Calculated properties

DFT (r2SCAN) run on VTiCN (P4/nmm) finished: average DOS within approximately ±0.2 eV of the Fermi level = 0.502 states/eV per atom